Calculated properties

cubic molybdenum trifluoride (MoF3) (Pm-3m) | DFT-PBE | magnetization M: 0.0 Bohr magnetons per atom